DFT results

We ran TASK on SrAs₂ (strontium arsenide) (P2₁/m) and found that its density of states within about 0.2 eV of the Fermi energy is 0.029 states/eV per atom. We ran r²SCAN on HfTa₂W₃ intermetallic (Cmm2) (fixed TiTa₂W₃ cell) and found that its density of states within about 0.2 eV of the Fermi energy is 0.834 states/eV per atom, its free-carrier plasma energy averaged over all directions is 6.027 eV and its direction-averaged ρλ is 8.209 10⁻¹⁶ Ω m².